DFT results

1. Na2BeCl4 (space group Pmn21): r²SCAN ε_inf 2.18, lowest optical phonon frequency at Γ 23 cm⁻¹, frequency of the highest optical mode at the Γ point (LO–TO splitting included) 584 cm⁻¹
2. PbICl (space group Pnma): r²SCAN ε_inf 5.75, lowest optical phonon frequency at Γ 22 cm⁻¹, frequency of the highest optical mode at the Γ point (LO–TO splitting included) 211 cm⁻¹, average frequency of the IR-active modes 36 cm⁻¹
3. Rb₂Te₃ (space group Pnma): r²SCAN ε_inf 7.64
4. ordered Rb₀.₅K₀.₅IO₂F₂ (space group P2₁): r²SCAN ε_inf 2.71